Crystal, Symmetry, Theory, Result
BaCu2Te2, No. 62, r2SCAN+rVV10, shear modulus 25 GPa; Young's modulus 66 GPa
Na4CrO5, No. 1, r2SCAN+U, bulk modulus 28 GPa
Mn2GaSi, No. 107, r²SCAN, density 6.42 g/cm³; energy above competing phases 182 meV/atom; cohesive energy 3.61 eV/atom; states at Fermi level 0.35 per eV per atom
ScVMo, Imma, r²SCAN, density 5.98 g/cm³; energy above competing phases 143 meV/atom; cohesive energy 4.72 eV/atom; states at Fermi level 1.02 per eV per atom
Ta2Mn3Ru, No. 194, r²SCAN, net magnetic moment 0.00 μB/atom
BaMgH4, No. 63, r²SCAN, bulk modulus 37 GPa
Mn2SiB2, Cmmm, r²SCAN, density 5.83 g/cm³; energy above competing phases 77 meV/atom; cohesive energy 5.00 eV/atom; states at Fermi level 0.17 per eV per atom
AlSiSe3, No. 162, r2SCAN+rVV10, net magnetic moment 0.00 μB/atom
Co2Ga2Ge, P-3m1, r²SCAN, "lowest optical vibration at Γ 144 cm⁻¹; highest vibration at Γ, without the longitudinal shift 283 cm⁻¹"
CuC5H6O4·H2O, No. 14, r2SCAN+U+rVV10, bulk modulus 25 GPa
Cs2Ta3Br9, No. 12, G0W0@HSE06, least direct gap by G0W0 from HSE06 2.92 eV; excess of the least direct gap over the band gap by G0W0 from HSE06 0.04 eV
FePt2Be, No. 123, r²SCAN, computed band gap 0.00 eV
Co2PS3, No. 4, r²SCAN, density 4.99 g/cm³; energy above competing phases 36 meV/atom; cohesive energy 4.12 eV/atom; states at Fermi level 0.22 per eV per atom
NiFe2O4, P4122, r2SCAN+U, net moment per magnetic atom with spins free to turn 0.67 μB
CsCd4As3, P4/mmm, HSE, computed least direct gap 0.82 eV; density 5.90 g/cm³; energy above competing phases -16 meV/atom
K2NaGaP2, Ibam, HSE, computed least direct gap 2.16 eV